{"formula": "Ba₁₅Be₄O₁₂Te₇", "sg": "#166", "xc": "r²SCAN", "density [g/cm^3]": 4.83, "E_coh per atom [eV/atom]": 5.08}
{"formula": "BiAuS₂", "sg": "#166", "xc": "r2SCAN+D4", "density [g/cm^3]": 6.93}
{"formula": "Au₂TlP₂", "sg": "#63", "xc": "r2SCAN+rVV10", "density [g/cm^3]": 10.50, "energy relative to the most stable decomposition products [meV per atom]": -66, "E_coh per atom [eV/atom]": 3.59, "density of states at the Fermi energy [per eV per atom]": 0.28}
{"formula": "NaEuSnF₆", "sg": "#143", "xc": "r2SCAN+rVV10", "density [g/cm^3]": 5.66, "energy relative to the most stable decomposition products [meV per atom]": 85, "E_coh per atom [eV/atom]": 4.65, "density of states at the Fermi energy [per eV per atom]": 0.52}
{"formula": "Ba₂H₃I", "sg": "#164", "xc": "r2SCAN+rVV10", "density [g/cm^3]": 4.82, "energy relative to the most stable decomposition products [meV per atom]": -12, "E_coh per atom [eV/atom]": 3.23}
{"formula": "Li4Al3Si3O12Cl", "sg": "P-43n", "xc": "r²SCAN", "density [g/cm^3]": 2.33, "energy relative to the most stable decomposition products [meV per atom]": 4, "E_coh per atom [eV/atom]": 5.84}
{"formula": "α-BiI", "sg": "C2/m", "xc": "r2SCAN+rVV10", "density [g/cm^3]": 6.93, "energy relative to the most stable decomposition products [meV per atom]": 13, "E_coh per atom [eV/atom]": 2.33}
{"formula": "BaCl₂", "sg": "#189", "experimental value": "BaCl2 (Pnma): density 3.9 g/cm³ (given as relative density), cohesive energy 1282 kJ/mol (298 K, enthalpy of atomisation at 298.15 K)", "xc": "r²SCAN", "density [g/cm^3]": 3.92, "energy relative to the most stable decomposition products [meV per atom]": 7, "E_coh per atom [eV/atom]": 4.49}
{"formula": "ordered Cs₀.₅Rb₀.₂₅K₀.₂₅O", "sg": "#187", "xc": "r²SCAN", "density [g/cm^3]": 4.18, "energy relative to the most stable decomposition products [meV per atom]": 56, "E_coh per atom [eV/atom]": 2.87}
{"formula": "ZnB₂Se₄", "sg": "#82", "xc": "r²SCAN", "density [g/cm^3]": 5.11, "energy relative to the most stable decomposition products [meV per atom]": 55, "E_coh per atom [eV/atom]": 3.76}
{"formula": "PtZnGe", "sg": "F-43m", "xc": "r²SCAN", "density [g/cm^3]": 10.68, "energy relative to the most stable decomposition products [meV per atom]": 31, "E_coh per atom [eV/atom]": 4.07, "density of states at the Fermi energy [per eV per atom]": 0.39}
{"formula": "AlB2-type ScZn₂", "xc": "r²SCAN", "density [g/cm^3]": 5.68, "energy relative to the most stable decomposition products [meV per atom]": -32, "E_coh per atom [eV/atom]": 2.72, "density of states at the Fermi energy [per eV per atom]": 0.56}
{"formula": "Li₂MgH₄", "sg": "#74", "xc": "r2SCAN+rVV10", "density [g/cm^3]": 1.03, "energy relative to the most stable decomposition products [meV per atom]": 16, "E_coh per atom [eV/atom]": 2.43}
{"formula": "Pb₃MgNb₂O₉", "sg": "#12", "experimental value": "Pb3MgNb2O9 (perovskite, Pm-3m): density 8.12 g/cm³ (theoretical density)", "xc": "r²SCAN", "density [g/cm^3]": 8.15, "E_coh per atom [eV/atom]": 5.52}
{"formula": "TiNb₂", "sg": "#139", "xc": "r²SCAN", "density [g/cm^3]": 7.32, "energy relative to the most stable decomposition products [meV per atom]": 55, "E_coh per atom [eV/atom]": 5.79, "density of states at the Fermi energy [per eV per atom]": 1.88}
{"formula": "infinite-layer SrFeO₂", "xc": "r²SCAN", "density [g/cm^3]": 5.31, "energy relative to the most stable decomposition products [meV per atom]": 71, "E_coh per atom [eV/atom]": 5.28}
{"formula": "CaPtP", "sg": "Pmc21", "xc": "r2SCAN+rVV10", "density [g/cm^3]": 7.55, "energy relative to the most stable decomposition products [meV per atom]": -95, "E_coh per atom [eV/atom]": 5.23, "density of states at the Fermi energy [per eV per atom]": 0.06}
{"formula": "KY₂CuO₄", "sg": "#164", "xc": "r²SCAN", "density [g/cm^3]": 4.57, "energy relative to the most stable decomposition products [meV per atom]": 28, "E_coh per atom [eV/atom]": 5.84}
{"formula": "Cu₂AlRhO₄", "sg": "#10", "xc": "r²SCAN", "density [g/cm^3]": 6.18, "energy relative to the most stable decomposition products [meV per atom]": 1, "E_coh per atom [eV/atom]": 5.07}
{"formula": "KWO₂N", "sg": "#57", "xc": "r2SCAN+rVV10", "density [g/cm^3]": 5.31, "energy relative to the most stable decomposition products [meV per atom]": 52, "E_coh per atom [eV/atom]": 5.74}
{"formula": "Th₂SnH₄", "sg": "#140", "xc": "r²SCAN", "density [g/cm^3]": 9.79, "energy relative to the most stable decomposition products [meV per atom]": -17, "E_coh per atom [eV/atom]": 4.10, "density of states at the Fermi energy [per eV per atom]": 0.41}
{"formula": "Rb₂NaTlF₆", "sg": "#225", "xc": "r²SCAN", "density [g/cm^3]": 5.01, "energy relative to the most stable decomposition products [meV per atom]": -41, "E_coh per atom [eV/atom]": 3.67}
{"formula": "TiGeSi", "sg": "#63", "xc": "r²SCAN", "density [g/cm^3]": 5.43, "energy relative to the most stable decomposition products [meV per atom]": 56, "E_coh per atom [eV/atom]": 4.89, "density of states at the Fermi energy [per eV per atom]": 0.23}
{"formula": "YScS₂I₂", "sg": "#25", "xc": "vdW-DF-cx", "density [g/cm^3]": 4.01, "energy relative to the most stable decomposition products [meV per atom]": 28}
{"formula": "Pb₂(PF₆)F₃", "sg": "#150", "xc": "r2SCAN+rVV10", "density [g/cm^3]": 5.56, "energy relative to the most stable decomposition products [meV per atom]": 38, "E_coh per atom [eV/atom]": 4.20}
{"formula": "SrAs₃", "sg": "#12", "xc": "r2SCAN+rVV10", "density [g/cm^3]": 5.19, "energy relative to the most stable decomposition products [meV per atom]": -60, "E_coh per atom [eV/atom]": 3.53, "density of states at the Fermi energy [per eV per atom]": 0.06}
{"formula": "SrS3", "sg": "P-421m", "xc": "r²SCAN", "density [g/cm^3]": 3.38, "energy relative to the most stable decomposition products [meV per atom]": 40}
{"formula": "BaGaH₅", "sg": "#176", "xc": "r²SCAN", "density [g/cm^3]": 3.91, "E_coh per atom [eV/atom]": 2.70}
{"formula": "K₃Ag₃Bi₂", "sg": "#166", "xc": "r2SCAN+rVV10", "density [g/cm^3]": 5.75, "energy relative to the most stable decomposition products [meV per atom]": 6, "E_coh per atom [eV/atom]": 2.48}
{"formula": "In₂NbS₂", "sg": "#160", "xc": "r2SCAN+rVV10", "density [g/cm^3]": 5.88, "energy relative to the most stable decomposition products [meV per atom]": -3, "E_coh per atom [eV/atom]": 4.50, "density of states at the Fermi energy [per eV per atom]": 0.25}
{"formula": "UOBr4", "sg": "I4/m", "xc": "r2SCAN+D4", "density [g/cm^3]": 5.09, "energy relative to the most stable decomposition products [meV per atom]": 9}
{"formula": "NaBP2O7", "sg": "P21/c", "xc": "r2SCAN+rVV10", "density [g/cm^3]": 2.63, "energy relative to the most stable decomposition products [meV per atom]": 29, "E_coh per atom [eV/atom]": 5.59}